First-principles data

Q: What does RPBE give for a neutral Zr vacancy in ZrPtSi (Pnma) (24-atom cell, from the pure elements) (remark: doubtful: it includes the strain energy of another functional's geometry)?
A: The energy of formation is 3.56 eV.

Task: estimate the PBE result for a neutral vacant tellurium site (site 4 of 6) in a sheet of ScBiSb2Te6 (20-atom cell, from the pure elements) (remark: doubtful: it includes the strain energy of another functional's geometry).
Answer: energy of formation 1.73 eV

Task: estimate the revTPSS result for a neutral vacant cesium site in CsCaH3 (caesium calcium hydride) (R-3m, rhombohedral) (under -1% of biaxial strain in the (111) plane (on the ordered crystal's own axes), 45-atom cell, from the pure elements) (remark: doubtful: it includes the strain energy of another functional's geometry).
Answer: energy of formation 3.91 eV

Task: estimate the PET-OMat-S+D3(BJ) (machine-learned potential) result for neutral antisite aluminum on the gallium sublattice in GaAlO3 (R3c, rhombohedral) (40-atom cell, from the pure elements).
Answer: energy of formation -2.95 eV

Task: estimate the r2SCAN result for a neutral vacant zinc site (site 1 of 3) in MgZn2O3 (Pmm2, orthorhombic) (24-atom cell, from the pure elements).
Answer: energy of formation 6.22 eV

Task: estimate the PET-OMat-S (machine-learned potential) result for a neutral vacant aluminum site (next to 2 Co) in LaCoAl4 (Pmma, orthorhombic) (24-atom cell, from the pure elements).
Answer: energy of formation 2.03 eV

Q: What does PBEsol give for a neutral vacant oxygen site in stishovite (silicon dioxide) (P4_2/mnm, tetragonal) (24-atom cell, Si-rich)?
A: The energy of formation is 2.31 eV.

Q: What does MACE-MPA-0 (machine-learned potential) give for a neutral Ge vacancy (next to 1 Ge and 3 Si) in Ge3Si (P63mc) (32-atom cell, Ge-rich)?
A: The energy of formation is 2.60 eV.

Task: estimate the PBE result for the neutral magnesium self-interstitial in Mg2CdZn3O6 (P3m1, trigonal) (36-atom cell, from the pure elements).
Answer: energy of formation -0.73 eV

Task: estimate the r2SCAN result for a neutral vacant nitrogen site in ZrN (zirconium mononitride) (P6_3/mmc, hexagonal) (36-atom cell, N-rich).
Answer: energy of formation 3.73 eV

Q: What does PBE+D3(BJ) give for a neutral interstitial lithium atom in H2CdO2 (P-3m1, trigonal) (30-atom cell, from the pure elements)?
A: The energy of formation is -0.66 eV.

Q: What does LDA give for a neutral vacant sulfur site (site 4 of 7) in Mo4SeS7 (Cm, monoclinic) (24-atom cell, from the pure elements) (remark: doubtful: it includes the strain energy of another functional's geometry)?
A: The energy of formation is 3.76 eV.

Task: estimate the PBE+D3 result for the neutral zinc self-interstitial in CdZnSSe (Cm, monoclinic) (36-atom cell, from the pure elements) (remark: doubtful: it includes the strain energy of another functional's geometry).
Answer: energy of formation 1.98 eV

Q: What does LDA give for a neutral vacant aluminum site in Al2Cu (P-3m1, trigonal) (27-atom cell, Cu-rich) (remark: doubtful: it includes the strain energy of another functional's geometry)?
A: The energy of formation is 1.26 eV.

Q: What does PBE+D3 give for a neutral vacant oxygen site (next to 1 Ga and 2 Ge) in α-Ga4GeO8 (26-atom cell, from the pure elements) (remark: doubtful: it includes the strain energy of another functional's geometry)?
A: The energy of formation is 3.93 eV.

Q: What does PET-OMat-S (machine-learned potential) give for a neutral vacant iron site in NiFe (R-3m, rhombohedral) (32-atom cell, Ni-rich)?
A: The energy of formation is 1.55 eV.

Q: What does PBE+D3 give for a neutral interstitial lithium atom in beta-InGaO3 (30-atom cell, from the pure elements) (remark: doubtful: it includes the strain energy of another functional's geometry)?
A: The energy of formation is -1.13 eV.

Q: What does r2SCAN give for a neutral vacant calcium site in SrCaF4 (P4/mmm, tetragonal) (48-atom cell, from the pure elements)?
A: The energy of formation is 15.06 eV.

Task: estimate the PBE+D3(BJ) result for a neutral I interstitial in wurtzite CuI (P63mc) (36-atom cell, I-rich) (remark: doubtful: it includes the strain energy of another functional's geometry).
Answer: energy of formation 2.09 eV

Q: What does rev-vdW-DF2 give for a neutral vacant tungsten site (site 3 of 4) in W2SeTe3 (Pm, monoclinic) (24-atom cell, from the pure elements) (remark: doubtful: it includes the strain energy of another functional's geometry)?
A: The energy of formation is 1.68 eV.

Task: estimate the r2SCAN+D3(BJ) result for a neutral vacant platinum site in half-Heusler lanthanum platinum bismuthide (24-atom cell, from the pure elements) (remark: doubtful: it includes the strain energy of another functional's geometry).
Answer: energy of formation 1.11 eV

Task: estimate the PBEsol result for a neutral vacant manganese site in VMnB4 (Pmmm, orthorhombic) (24-atom cell, from the pure elements) (remark: doubtful: it includes the strain energy of another functional's geometry).
Answer: energy of formation 1.51 eV

Q: What does PBE give for a neutral Li-on-Sn antisite (next to 13 Li and 1 Sn) in Li7Sn2 (Cmmm) (36-atom cell, Sn-rich)?
A: The energy of formation is 2.01 eV.

Task: estimate the LDA result for a neutral vacant carbon site in VBC (P-6m2, hexagonal) (36-atom cell, from the pure elements).
Answer: energy of formation -0.53 eV

Task: estimate the PBEsol result for a neutral vacant gallium site (site 2 of 2) in Ga3AlN2As2 (Cmm2, orthorhombic) (32-atom cell, from the pure elements).
Answer: energy of formation 1.20 eV

Task: estimate the PBE result for a neutral Ga-on-Y antisite in YIn2GaN4 (Cm) (32-atom cell, from the pure elements).
Answer: energy of formation 2.14 eV

Q: What does PBEsol give for a neutral vacant zirconium site in A15 Zr3Au (32-atom cell, Zr-rich)?
A: The energy of formation is 2.41 eV.

Q: What does rSCAN give for a neutral Ge vacancy in GeSiO4 (Cmmm) (under +2% of biaxial strain in the (001) plane ({001} on the underlying tetragonal axes), 24-atom cell, from the pure elements) (remark: doubtful: it includes the strain energy of another functional's geometry)?
A: The energy of formation is 11.49 eV.

Task: estimate the SevenNet-0 (machine-learned potential) result for a neutral vacant oxygen site (next to 1 Sn and 1 Zr) in Ba3ZrSnO7 (I4mm, tetragonal) (24-atom cell, from the pure elements).
Answer: energy of formation 4.64 eV

Task: estimate the PBE result for a neutral interstitial carbon atom in HfMoN2 (P-6m2, hexagonal) (36-atom cell, from the pure elements).
Answer: energy of formation 4.31 eV

Task: estimate the MACE-MPA-0 (machine-learned potential) result for the neutral cesium self-interstitial in CsCl-type caesium hydride (32-atom cell, Cs-rich).
Answer: energy of formation 2.66 eV

Q: What does PET-OMat-S (machine-learned potential) give for a neutral vacant silicon site in ZnSiN2 (zinc silicon nitride) (R-3m, rhombohedral) (28-atom cell, from the pure elements)?
A: The energy of formation is 6.63 eV.